{"formula": "Zr4TiNbN6", "sg": "P3m1", "case": "C substituting for N (site 2 of 6), 1 in 24", "xc": "GGA-PBEsol", "remark": "doubtful: the cells may differ in a second way, such as a distortion that only some of them made, so their differences needn't come from the stated change", "substitution energy [eV]": 1.8}
{"formula": "Al4 As1 In4 P7", "sg": "Pm, no. 6", "xc": "r2SCAN meta-GGA", "lattice parameter a [Å]": 6.996, "b-axis lattice constant [Å]": 4.033, "lattice constant c [Å]": 13.42}
{"formula": "potassium sodium sulfide (KNaS)", "sg": "Pnma, no. 62", "case": "Se_S defect, site fraction 1/8", "xc": "HSE06 hybrid DFT", "calculated widest band gap in the vicinity of the Fermi level [eV]": 3.486, "calculated occupied-unoccupied gap [eV]": 3.486}
{"formula": "Sr2Ag3ZnAl4", "sg": "C222", "case": "Au substituting for Ag (4-fold site), 1 in 9", "xc": "HSE06 hybrid DFT", "substitution energy [eV]": -1.0}